Calculated properties

According to transition-state theory on optB88-vdW//r2SCAN+rVV10, the reaction Hf(OtBu)4 → Hf(OtBu)3* + OtBu* (Hf(OtBu)4 = tetrakis(tert-butoxo)hafnium) at a full inhibitor layer of butanal (bound by butanal → C4H7O* + ½ H2; 3.8 per nm²) on clean (0001) facet of Ru (cell footprint 1.57 nm², gas pressure set to 10 Pa) (remark: not checked against measurements; the inhibitors move aside, over an unknown barrier; the product can fall back, so it assumes a further step that takes 1 s; with estimated vibrations) has a log10 of the net turnover frequency in s⁻¹ at 150 °C, neglecting competing reactions of -27.6, a log10 of the net turnover frequency in s⁻¹ at 250 °C, neglecting competing reactions of -23.3 and a log10 of the net turnover frequency in s⁻¹ at 350 °C, neglecting competing reactions of -21.0.
At the one-shot HSE06 on r2SCAN+rVV10 orbitals and geometries level, an isolated slab with 2 metal-atom layers built from bulk P21/c HfO2 in the (111) orientation (nothing adsorbed on either face) (remark: not checked against measurements; the k-mesh can miss a band edge) shows an electron affinity (EA) based on the bulk conduction band edge, averaged over the top and bottom surfaces of 2.33 eV.
At the r2SCAN + T-matrix and Boltzmann transport level, H on As's site in zinc-blende GaAs (space group F-43m) (charge +2, H relaxed off the site, no free-carrier scattering, 1e20 defects/cm³) (remark: this method missed its lab check on dopants that give free carriers; the defect's scattering is probably a little low; rough, as an atom is too loosely held to be harmonic) shows an avg. phonon-defect scattering rate (ΔIFC only, f = 0.5 THz) of 0.58 ns⁻¹, an avg. phonon-defect scattering rate (ΔIFC only, f = 1 THz) of 100 ns⁻¹, an avg. phonon-defect scattering rate (ΔIFC only, f = 1.5 THz) of 43 ns⁻¹, an avg. phonon-defect scattering rate (ΔIFC only, f = 2 THz) of 110 ns⁻¹, an avg. phonon-defect scattering rate (ΔIFC only, f = 3 THz) of 81 ns⁻¹ and an avg. phonon-defect scattering rate (ΔIFC only, f = 4 THz) of 31 ns⁻¹.
According to r2SCAN + harmonic transition-state theory, regular Si–O bond near the interface between amorphous SiO2 and amorphous HfO2 on top of it (1.3 Å into the amorphous SiO2 from interface 1, total charge 0, reaction: Si-O + H2O → Si-OH + H-O) (remark: one path at one site in one model; only H's modes are counted; no tunnelling; not checked against measurements) has a hydrogen-to-deuterium isotope effect on the forward reaction rate at 125 °C of 1.6, a hydrogen-to-deuterium isotope effect on the forward reaction rate at 400 °C of 1.5, a hydrogen-to-deuterium isotope effect on the backward reaction rate at 125 °C of 1.5 and a hydrogen-to-deuterium isotope effect on the backward reaction rate at 400 °C of 1.4.
At the RPBE level, a single iridium atom on the (111) face of copper (remark: the same calculation in r2SCAN+rVV10 missed its lab check on barriers) shows an E_d (hopping, easiest direction) of 0.079 eV.
According to r2SCAN+rVV10//rev-vdW-DF2, the HCOOH adsorbate on Co(0001) (remark: the same calculation in rev-vdW-DF2 missed its lab check) has an E_ads (negative if bound) of -0.79 eV and a formation energy referenced to gas-phase H2O, CH4 and H2 of 1.46 eV.
According to r2SCAN+rVV10, the reaction Si-CH3 + HCl → Si-Cl + CH4 of one molecule with one Si-CH3 bond in organosilicate glass (SiCOH) with CH3/Si = 1 (Si22C22O33H66 model) (lowest value found among bonds of this type) (remark: this method missed its lab check on reaction energies; the glass is a bond-switching model) has a reaction energy (relative to the gas-phase molecule and pristine glass, by-product in the gas phase, negative if exothermic) of -1.25 eV.
According to HSE06, an As dangling bond (backed by one As, one Ga and one In) with O in place of the As near the interface of Al2O3 on As-terminated In0.5Ga0.5As(001) (0.9 Å deep in In0.5Ga0.5As, interface 1, top As-terminated In0.5Ga0.5As(001)/Al2O3 interface) (remark: one site in one model) has an integrated spin density in charge state +1 of 1 μ_B, an O–As bond length, the shortest bond of the O atom, in charge state +1 of 1.74 Å, an IAO-based partial atomic charge on O at total charge +1 of -0.79 e and a maximum on-site spin moment from Hirshfeld partitioning, on As, charge state +1 of 0.54 μ_B.
At the r²SCAN level, a substitutional fluorine impurity (F_O) in low-density (5.53 g cm⁻³) amorphous InGaZnO4 (where the host O had one 1.90 Å bond to Ga and three bonds to In of 2.25, 2.25 and 2.32 Å) (remark: a learned potential made the glass; not checked against measurements; one site in one model) shows a reaction energy E_r for occupying the vacant O site from ½F2 (charge state going from 0 to +1, electron chemical potential at the CBM, negative if downhill) of -3.73 eV and a reaction energy E_r for occupying the vacant O site from ½F2 (charge state going from +2 to +1, electron chemical potential at the CBM, negative if downhill) of -4.03 eV.
According to RPBE on rev-vdW-DF2 geometries, one Ti atom on suspended single-layer 1H-TaS2 with two vertically aligned S vacancies, one per face (remark: the same calculation in r2SCAN+rVV10 missed its lab check) has an E_bind at the most favourable binding site, free-atom reference, positive when bound of 5.40 eV, an E_TS (through-sheet penetration, free atom = 0) of -2.31 eV, a most favorable site energy, adatom on the perfect sheet as reference of 0.39 eV and an energy change from an adatom on the pristine sheet to the transition state for crossing the sheet of 3.48 eV.
At the rev-vdW-DF2 level, In adatom on free-standing monolayer phosphorene (remark: depends on the cell's size; a carrier spreads over the cell; not checked against measurements) shows a binding energy of the free neutral atom to the sheet (positive if bound) of 1.89 eV.
According to r2SCAN with HSE06 band edges, interstitial Si in Pb2ZrTiO6 (space group R3m) (in the growth that favours it most, with chemical potentials relative to the elements of -4.39 eV for Si) (remark: a lower state may be missing; not checked against measurements) has a ΔE_f(q = +4) with the Fermi energy at the VBM of -4.89 eV, a ΔE_f(q = +3) with the Fermi energy at the VBM of -1.67 eV, a ΔE_f(q = +2) with the Fermi energy at the VBM of 1.06 eV and a formation energy with the Fermi level at midgap of 2.87 eV.